At the HISS level, RhAuCu4 in F-43m shows a density of states N(E) averaged over approximately EF ± 0.2 eV of 0.256 states/eV per atom, a shear modulus (VRH average) of 59.51 GPa, a Hill Young's modulus EH of 158.4 GPa, a C11 of 217.9 GPa, a C12 of 124.9 GPa and a C44 of 70.18 GPa. At the r2SCAN meta-GGA level, Mo3Pt in Pm-3n (on the lattice of Nb3Pt) (remark: doubtful: the average over energy may be far from the value at the Fermi level itself, and can even change the other way) shows a density of states N(E) averaged over approximately EF ± 0.2 eV of 1.206 states/eV per atom. At the r2SCAN meta-GGA level, Al2AuZn3 in R-3m (on the lattice of Mg2AuZn3) shows a density of states N(E) averaged over approximately EF ± 0.2 eV of 0.340 states/eV per atom, a directionally averaged bare plasma frequency of 8.996 eV, an in-plane Drude plasma frequency of 8.558 eV, a bare c-axis plasma frequency ωp,c of 9.813 eV, a ρ × λ (directional average) of 7.993 10⁻¹⁶ Ω m² and a product of resistivity and electron mean free path in the ab plane of 8.875 10⁻¹⁶ Ω m². According to DFT-LDA, SrIrNiP2 in I-4m2 has a density of states N(E) averaged over approximately EF ± 0.2 eV of 0.769 states/eV per atom. According to r2SCAN meta-GGA, CsCl-type IrAl (biaxially strained by +1.5% in the (110) plane) has a density of states N(E) averaged over approximately EF ± 0.2 eV of 0.277 states/eV per atom, a strain energy per atom of 8.081 meV atom⁻¹ and an avg. in-plane stress (+ = tension) of 6.253 GPa. At the DFT-LDA level, GaAl2N2P in P3m1 (uniaxial [11-20] strain of -2.25%, laterally clamped) shows a density of states N(E) averaged over approximately EF ± 0.2 eV of 0.101 states/eV per atom, a strain energy per atom of 5.073 meV atom⁻¹ and a uniaxial normal stress (compression negative) of -5.270 GPa. According to HSE06 hybrid DFT, eta-AuSn4 in Ccce has a density of states N(E) averaged over approximately EF ± 0.2 eV of 0.384 states/eV per atom. At the r²SCAN+SOC level, Y3Si2 in P4/mbm shows a density of states N(E) averaged over approximately EF ± 0.2 eV of 0.811 states/eV per atom. According to DFT-LDA, MgPtPdAl in F-43m has a density of states N(E) averaged over approximately EF ± 0.2 eV of 0.376 states/eV per atom and an average Fermi velocity of 8.761 10⁵ m/s. At the optB88-vdW level, SnTe2 in I4/mmm shows a density of states N(E) averaged over approximately EF ± 0.2 eV of 0.612 states/eV per atom. At the WC level, Hf5Mo in Cmmm shows a density of states N(E) averaged over approximately EF ± 0.2 eV of 1.064 states/eV per atom. According to rVV10, AuGaSSe in P6_3mc (at the lattice parameters of InGaSSe) has a density of states N(E) averaged over approximately EF ± 0.2 eV of 0.767 states/eV per atom.